{"compound": "W2ReOs2C", "space_group": "#187", "method": "r2SCAN", "formation energy [eV per atom]": -0.03}
{"compound": "LiFeAlTe4", "space_group": "Pc", "method": "r2SCAN", "formation energy [eV per atom]": -0.35}
{"compound": "Cu2GeSb2S6", "space_group": "#8", "method": "r2SCAN+rVV10", "formation energy [eV per atom]": -0.31}
{"compound": "Ta2MoC2", "space_group": "#129", "method": "r2SCAN", "formation energy [eV per atom]": -0.57}
{"compound": "HgTeS3", "space_group": "#4", "method": "r2SCAN", "formation energy [eV per atom]": -0.02}
{"compound": "CoSbF6", "space_group": "#148", "method": "r2SCAN+U+rVV10", "formation energy [eV per atom]": -2.40}
{"compound": "ReFeSi", "space_group": "#40", "method": "r2SCAN", "formation energy [eV per atom]": -0.17}
{"compound": "FeCl2F", "space_group": "#71", "method": "r2SCAN+U+rVV10", "formation energy [eV per atom]": -1.47}